Computed values

Ru9Co [P-6m2]
functional: DFT (r2SCAN)
electronic density of states near the Fermi level (within about 0.2 eV): 0.838 states/eV per atom
spin polarisation near the Fermi level: -5.50 %
largest on-site spin moment: 1.770 μB

Pd5Cu2Sb [I4/mmm]
functional: DFT (r2SCAN)
formation energy from the elements: -0.27 eV/atom

In3 S4 Se2 Y3 [P1]
functional: SOGGA
formation energy from the elements: -1.32 eV/atom

Ba2 Ca2 Cu1 Zn1 [Pm], using the Ba2Ca2ZnCd cell parameters
functional: DFT (r2SCAN)
electronic density of states near the Fermi level (within about 0.2 eV): 1.049 states/eV per atom

HBr phase III [Cmc21], -2.4% biaxial strain in the (001) plane
functional: HSE06@PBE
calculated minimum direct energy gap: 5.799 eV

PdIrNi2Ge2 [P-6m2]
functional: DFT (r2SCAN)
volume: 13.3 A^3/atom

RhPt3 [Pm-3m], +2.4% biaxial strain in the (001) plane
functional: hybrid DFT (HSE06)
electronic density of states near the Fermi level (within about 0.2 eV): 1.286 states/eV per atom
average electron speed at the Fermi level: 3.895 10⁵ m/s
strain energy: 8.280 meV atom⁻¹
average in-plane stress (tensile positive): 3.338 GPa

Au1 In2 Ni2 [P3m1]
functional: hybrid DFT (HSE06)
volume: 16.9 A^3/atom

Ba2 Ga3 Ge1 [Imm2], using the Ba2Si3Ge cell parameters
functional: DFT-PBEsol
calculated E_gap: 0.00 eV

C14H9I [Pnma], at p = 3 GPa
functional: DFT (LDA)
remark: doubtful
hole effective mass mh* harmonically averaged over directions: 2.065 mₑ

Co7 V3 [C2/m], biaxial ε∥ = +1%, (100) plane
functional: DFT (r2SCAN)
maximum first-shell bond length around vanadium: 2.738 Å
strain component in the direction normal to (100): -0.746 %

Rh8 Zr1 [I4/mmm]
functional: PET-OMat-S (machine-learned potential)
elastic tensor component C44: 143.0 GPa
Voigt-Reuss-Hill Poisson ratio ν_VRH: 0.286
aggregate compressional wave velocity VP: 5.674 km/s
polycrystalline transverse sound velocity: 3.104 km/s
θD from elastic constants: 420.1 K

BiSb3Te3 [R-3m]
functional: optB88-vdW
remark: doubtful: it includes the strain energy of another functional's geometry
formation energy from the elements: -0.11 eV/atom

In1 Y4 Zn3 [R-3m], biaxial ε∥ = +1%, (11-20) plane
functional: DFT-PBEsol
volume: 23.1 A^3/atom

Ge4 Hf1 Mo2 Zr3 [Amm2]
functional: OFR2
calculated E_gap: 0.00 eV

Pt3 S4 Se6 Ti2 [P3m1]
functional: HSE06+D3(BJ)
calculated E_gap: 0.00 eV

Al3 Pt1 Ta1 Ti1 [P6_3mc]
functional: PET-MAD-S 1.6 (machine-learned potential)
volume: 15.4 A^3/atom

Ba3 Ga2 Ge2 [Immm]
functional: DFT (r2SCAN)
bulk modulus: 37 GPa

Nb1 S8 Ta2 Ti1 [P2/m], shear strain of +1.8% between the [100] and [001] directions
functional: HSE06+D3(BJ)
electronic density of states near the Fermi level (within about 0.4 eV): 0.347 states/eV per atom
strain energy: 0.556 meV atom⁻¹
τ: 0.537 GPa

Al3 Mg1 Rh4 [Cmmm]
functional: DFT-PBEsol
volume: 13.4 A^3/atom

As1 Mg2 N3 [Cmc2_1], shear strain of +2.25% between the [100] and [001] directions
functional: DFT-PBEsol
median optical transition energy E_med: 7.489 eV
strain energy: 1.493 meV atom⁻¹
τ: 1.759 GPa

Ba2 O5 Sc2 [P4/mmm], at p = 3 GPa
functional: revPBE0
calculated E_gap: 3.84 eV

Hg1 Pb2 S6 Sn3 [C2/m]
functional: hybrid DFT (HSE06)
remark: doubtful
hole effective mass mh* harmonically averaged over directions: 0.348 mₑ

Be1 Mg5 S3 Se3 [P3m1]
functional: PET-MAD-S 1.6 (machine-learned potential)
volume: 23.0 A^3/atom